DFT results

Task: estimate the PBEsol result for cubic Li<sub>2</sub>AuGa (No. 216) (remark: not checked against measurements).
Answer: specific Sharvin conductance, (001) plane 0.860 ×10¹⁵ S/m², specific Sharvin conductance, (110) plane 0.835 ×10¹⁵ S/m², specific Sharvin conductance, (111) plane 0.849 ×10¹⁵ S/m² and ballistic conductance per area, mean over all planes 0.847 ×10¹⁵ S/m²

Task: estimate the r2SCAN result for MnP-type palladium monosilicide (No. 62) (at the r2SCAN equilibrium geometry, lattice constants ordered b < a < c).
Answer: specific Sharvin conductance, (111) plane 0.550 ×10¹⁵ S/m²

Task: estimate the HSE06 result for cubic Laves phase Al<sub>2</sub>Lu (r2SCAN-relaxed structure).
Answer: specific Sharvin conductance, (001) plane 0.506 ×10¹⁵ S/m², specific Sharvin conductance, (110) plane 0.521 ×10¹⁵ S/m² and specific Sharvin conductance, (111) plane 0.525 ×10¹⁵ S/m²

Q: What does r2SCAN give for orthorhombic BaNi<sub>2</sub>P<sub>4</sub> (r2SCAN-optimized geometry with lattice parameters a < b < c)?
A: The specific Sharvin conductance, (111) plane is 0.338 ×10¹⁵ S/m².

Task: estimate the PBEsol result for hexagonal HfReSi (No. 189) (r2SCAN-relaxed structure).
Answer: specific Sharvin conductance, (0001) plane 0.291 ×10¹⁵ S/m², specific Sharvin conductance, (10-10) plane 0.136 ×10¹⁵ S/m², specific Sharvin conductance, (11-20) plane 0.142 ×10¹⁵ S/m² and specific Sharvin conductance, (10-11) plane 0.270 ×10¹⁵ S/m²

Q: What does PBEsol give for L12 NbZn<sub>3</sub> (remark: not checked against measurements)?
A: The specific Sharvin conductance, (001) plane is 0.501 ×10¹⁵ S/m², the specific Sharvin conductance, (110) plane is 0.516 ×10¹⁵ S/m², the specific Sharvin conductance, (111) plane is 0.491 ×10¹⁵ S/m² and the ballistic conductance per area, mean over all planes is 0.511 ×10¹⁵ S/m².

Q: What does HSE06 give for orthorhombic W<sub>2</sub>CoB<sub>2</sub> (No. 71) (remark: not checked against measurements; this method has a lower state, which isn't used)?
A: The specific Sharvin conductance, (111) plane is 0.731 ×10¹⁵ S/m² and the ballistic conductance per area, mean over all planes is 0.728 ×10¹⁵ S/m².

Q: What does r2SCAN+SOC give for cubic Au<sub>2</sub>TiAl (No. 225) (r2SCAN-relaxed structure) (remark: the lattice has imaginary phonons at 295 K in one or more functionals)?
A: The specific Sharvin conductance, (001) plane is 0.528 ×10¹⁵ S/m², the specific Sharvin conductance, (110) plane is 0.545 ×10¹⁵ S/m² and the specific Sharvin conductance, (111) plane is 0.582 ×10¹⁵ S/m².